{"formula": "bare CoSi2(111), ending in a Si-Co-Si trilayer versus amorphous HfO2 with 6.7 OH per nm²", "case": "initial uptake of MoO2Cl2 with no inhibitor, precursor at 10 Pa", "xc": "transition-state theory on rev-vdW-DF2//r²SCAN+rVV10 (no better than guessing on published processes)", "remark": "this method missed its lab check on sticking probabilities; first steps on ideal surfaces, not a film's selectivity; one patch of a glass that a learned potential made; the limits are for a further step that takes 1 s or no time; this approach missed its lab check on selectivity; uptake on CoSi2(111) may be too high", "log₁₀ of uptake rate on CoSi2(111) over HfO2 (lower limit, 550 °C)": -3.3, "upper-bound log10 uptake-rate ratio CoSi2(111)/HfO2 at 550 °C": 0.4}